Compound; Space group; System; Functional; Result; measured
Pb8S3SeTe4; R-3m; substitutional Li on the Pb site (next to 2 S, 1 Se and 3 Te), substitution level 1/16; PBEsol; "calculated widest gap near the Fermi level 0.300 eV; calculated gap between filled and empty levels 0.000 eV"; -
MoO3-II; P21/m; Ga substituting for Mo, 1 in 8; HSE12s; "calculated widest gap near the Fermi level 3.321 eV; calculated gap between filled and empty levels 3.321 eV; net spin moment of the cell 1 μB; largest spin moment on one atom 0.383 μB"; undoped MoO3 (α, orthorhombic): band gap 3.0 eV (bulk, approximate value)